DFT results

When In on Ge's site in Ge3Si (P-4m2) is calculated with a hydrogen-like model (on r²SCAN's band mass) (remark: a hydrogen-like estimate), the acceptor charge transition level referenced to the VBM is 0.01 eV and the energy separation between the deepest defect level and the nearest band edge is 0.01 eV. We ran HSE06 hybrid DFT on K2Pd3Se4 (Fddd, no. 70) and found that its calculated direct band gap is 1.67 eV and its calculated SOC-corrected band gap is 1.51 eV. We ran r²SCAN+rVV10 on TiAuAl2 (P4/mmm, no. 123) and found that its E_f is -0.53 eV atom⁻¹. When Mg4Zr (I4/mmm, no. 139) is calculated with r2SCAN meta-GGA, the total magnetic moment per atom is 0.00 μB per atom. We ran r2SCAN meta-GGA on Fe14AlSi (P4/mmm) and found that its compression modulus is 171 GPa. We ran r2SCAN meta-GGA on Ni7VS16 (R-3, no. 148) and found that its volume per atom is 15.6 A^3/atom. When a (1 2 0)-oriented As4Se4 surface (P2_1/c, no. 14) is calculated with r²SCAN+rVV10, the γ_surf is 0.21 J/m². We ran HSE06 hybrid DFT on Gd4PdO7 (P-1, no. 2) and found that its calculated band-gap energy is 2.85 eV. We ran r2SCAN meta-GGA on CoAl2 (Fd-3m, no. 227) and found that its E_f is -0.39 eV atom⁻¹. When AgZn2InS4 (I-42m, no. 121) is calculated with r²SCAN+rVV10, the volume per atom is 21.6 A^3/atom. We ran r2SCAN meta-GGA on BaGeTeO6 (P312, no. 149) and found that its calculated band-gap energy is 3.96 eV. We ran r2SCAN meta-GGA on FeCo4Al3 (Im-3m, no. 229) and found that its total magnetic moment per atom is 0.62 μB per atom. When a (11-20)-oriented BaAl2Si2 surface (P-3m1, no. 164) is calculated with r2SCAN meta-GGA, the γ_surf is 0.68 J/m². We ran r2SCAN meta-GGA on a (2 1 0)-oriented K3BiO3 surface (I-43m, no. 217) and found that its γ_surf is 0.29 J/m². When InVO4-III is calculated with r²SCAN+rVV10, the separation between the self-trapped electron level and the bottom of the conduction band is 1.40 eV, the electron self-trapping energy is 0.48 eV and the V-centered electron polaron level depth is 1.40 eV. We ran r2SCAN meta-GGA on SrZnAsF (P4/nmm) and found that its volumetric mass density is 5.36 g cm⁻³, its decomposition energy (negative if stable) is -17 meV per atom and its E_coh is 3.86 eV atom⁻¹.